Computed values

r²SCAN run on intermetallic Ca₂Au₂Ga₃Al (space group Cm), P = 8 GPa finished: unit cell dimension a = 10.04 Å, b lattice parameter = 4.377 Å, c-axis lattice parameter = 6.565 Å, density = 8.181 g/cm³, mean nearest-neighbour (NN) spacing = 2.659 Å, shortest Au nearest-neighbour distance = 2.585 Å
DD-RSH-CAM run on carbon dioxide (space group Pnma), P = 3 GPa finished: theoretical energy gap = 12.17 eV
HSE06 run on WMnAs (space group P4/nmm) (remark: not the ground state) finished: net spin moment = 1.20 μB per atom
r²SCAN run on copper zirconium phosphide CuZrP₂ (space group P4/nmm) finished: average volume per atom = 15.1 Å3/atom